Calculated properties

PBE predicts that monoclinic Pb₂Au₄As₂PSb (Cm, monoclinic) (remark: doubtful: the cell and its end members may not have kept one structure) has an energy of mixing from Au4Pb2P3Sb and Au4Pb2As3Sb in the Cm structure of 5.346 meV/atom.